First-principles data

At the rev-vdW-DF2 level, the band of the Si-H stretch of SiH bonded to two Ge and Si (one mode per cell) at the reacting site after the step GeH4(g) → GeH3* + H* (at the two atoms of one dimer (bare Si and bare Si)) on clean Si0.25Ge0.75(001)-2×1 (2.5 nm² cell) (remark: the product may have lower forms) shows an average length of the stretching bonds of 1.508 Å.
At the r2SCAN level, an O atom (of a hydroxyl; neighbours In at 2.13 Å (which has 5 O), In at 2.27 Å (6 O); H at 0.969 Å; 0.97 Å from the defect) at interstitial H (charge -1; as a hydroxyl; nearest metals In at 2.6 Å, In at 2.7 Å, Zn at 2.8 Å, Ga at 2.8 Å and Zn at 3.2 Å) in amorphous In-Ga-Zn-O (In:Ga:Zn = 2:1:1) (remark: not checked against measurements; a learned potential made the glass; it may ionize in a larger cell; metals trap two of the electrons, and in HSE06 such forms are almost never as stable as charge +1; without the cell's charged background, about 0.2 eV higher per unit of positive charge; with the core hole its sign may differ) shows an initial-state O 1s core-level shift (CLS) from the mean O binding energy in the defect-free film of 0.76 eV and a change in the atom's initial-state O 1s binding energy on introducing the defect of 0.66 eV.
At the TASK level, interstitial C near the interface of SiO2 on the polar faces of 4H-SiC (0.6 Å into the amorphous SiO2 from interface 2, the C face, (000-1), of 4H-SiC against SiO2, bonded to 1 C + 2 O at charge +2, bonded to 1 C + 1 H + 1 O + 1 Si at charge -2) (remark: one site in one model; one charge is only metastable; includes a wider rearrangement of the stack; the defect moves or rebonds away from this site; the same calculation in HSE06 missed its lab check) shows an ε(-1/-2) − E_VBM, 4H-SiC of 3.45 eV.
According to r²SCAN on r²SCAN+rVV10 geometries, an O atom (bonded to C, and to Ti of the surface) of intact adsorbed benzaldehyde on bare (100) face of TiN (coverage 0.86 per nm²) has a ground-state QTAIM charge of O of -1.19 e, a Bader charge on O in the core-hole state, including the charge of the hole of -0.74 e and a number of electrons gained by the adsorbate on core-hole formation from Bader analysis, which overestimates the charge transfer of 0.59.
According to r2SCAN, amorphous indium zinc oxide (In:Zn = 1:3 in atomic ratio) with interstitial oxygen (at a site where it rests at charge 0 as a peroxide ion, with O bonded to Zn at 2.07 Å, In at 2.28 Å, In at 2.41 Å, and O bonded to Zn at 2.05 Å, Zn at 2.10 Å, In at 2.22 Å, Fermi level at the conduction band minimum, against ½O2) (remark: a learned potential made the glass; not checked against measurements, and a related check on crystals missed; one site in one model) has a defect formation energy E^f[X^q] for q = -2 of -0.39 eV.
At the one-shot HSE06 on r²SCAN+rVV10 orbitals and geometries level, a free-standing (011) film of 4 cation layers cut from polar orthorhombic (Pca21) Hf0.5Zr0.5O2 (polar axis c, Hf and Zr in alternate planes, with 1 × (OH⁻ added on the positive face and H⁺ added on the negative face) per 37 Å² cell) (remark: this method missed its lab check; sensitive to the arrangement of H; the k-mesh can miss a band edge) shows a bulk-based ionization potential (IP) of the positive polar face of 8.03 eV and an IP (bulk VBM, P⁻ surface) of 6.90 eV.
According to ωB97X-D3(BJ), gaseous W(O)H (name: hydridooxotungsten) has a zero point energy (ZPE) of 0.215 eV.
According to HSE06 ΔSCF on r²SCAN+rVV10 geometries, an N atom (in C8H20HfN2; bonded to 2 C and Hf, and to Hf of the surface) of the adsorbed product of the step O-H* + O-Hf(NEt2)3* → (O)2Hf(NEt2)2* + HNEt2 (earlier: Hf(NEt2)4 binds at O-H and loses NEt2 as HNEt2) on hydroxylated monoclinic HfO2(-111), with 2.3 terminal OH and 2.3 bridging OH per nm² (coverage 0.76 per nm²) (remark: not checked against measurements; the product may have lower forms) has a core-level N 1s binding-energy shift (relative to N bonded to 2 C and Hf in gaseous Hf(NEt2)4) of 0.26 eV.
According to transition-state theory with Eckart tunneling on r²SCAN-D4//ωB97X-D3(BJ), the gas-phase protolysis Ir(MeCp)(cod) + HI → Ir(cod)I + MeCpH (MeCpH: 1-methylcyclopentadiene, cod: 1,5-cyclooctadiene) (remark: the same calculation in ωB97M-V missed its lab check on rates) has a log10 of the high-pressure-limit rate constant (cm³ molecule⁻¹ s⁻¹) at 100 °C of -20.9, a log10 of the high-pressure-limit rate constant (cm³ molecule⁻¹ s⁻¹) at 200 °C of -19.5, a log10 of the high-pressure-limit rate constant (cm³ molecule⁻¹ s⁻¹) at 300 °C of -18.5 and a log10 of the high-pressure-limit rate constant (cm³ molecule⁻¹ s⁻¹) at 400 °C of -17.9.
According to r²SCAN+rVV10, a fully strained (unrelaxed in-plane) epitaxial Ru layer on Cu(111) has a biaxial coherency strain relative to the film's own unstrained hexagonal close-packed (0001) plane (positive in tension) of -6.6 %.
According to r²SCAN+rVV10, methanesulfonic acid adsorbed on methylated amorphous SiO2 (a model of SiOCH), with 2.8 Si-CH3 and 1.4 OH per nm² (1.45 nm² cell) (remark: one patch of a glass that a learned potential made; the slab may have a lower form) has a d_min(O_molecule–H_surface) of 1.79 Å, a d_min(H_molecule–O_surface) of 1.86 Å and a Bader charge of the adsorbate of -0.01 e.
According to transition-state theory on HSE06-D3(BJ)//r²SCAN+rVV10, the reaction AsH3(g) → AsH2* + H* (dissociative adsorption) at neighbouring atoms of two dimers in one row (bare Ge and bare Ge) on clean Ge(001) 2×1 (2.56 nm² cell) (remark: r2SCAN+rVV10 missed its lab check on barriers) has a log10 of the rate constant in s⁻¹ from the adsorbed state at 300 °C of 8.4, a log10 of the rate constant in s⁻¹ from the adsorbed state at 400 °C of 9.0 and a log10 of the rate constant in s⁻¹ from the adsorbed state at 500 °C of 9.4.